DFT results

formula  symmetry  functional  elastic Debye temperature θD [K]
CdZn5S4Se2  P3m1  HSE  297.8
La2NiAg  P4/mmm  GGA-PBEsol  147.8
Ti4Pt4Sn3Si  Pmm2  GGA-PBEsol  317.2
Cs2Fe4Se3S  Amm2  GGA-PBEsol  317.9
Mg2In2I3BrCl2  Fmmm  MACE-MPA-0 (machine-learned potential)  180.3
SrAg2Se2  P-3m1  GGA-PBEsol  190.2
CsYTe2  P63/mmc  GGA-PBEsol  177.2
Sr2MgN6C6O6  R-3  GGA-PBEsol  500.7
Pt4AgTi3Cu2  Pmmm  EAM (force field)  257.5
BaIn2Sb  P4mm  GGA-PBEsol  183.7
V5Ag  Cmmm  GGA-PBEsol  425.3
Mo4GeSi7  Pmm2  GGA-PBEsol  725.4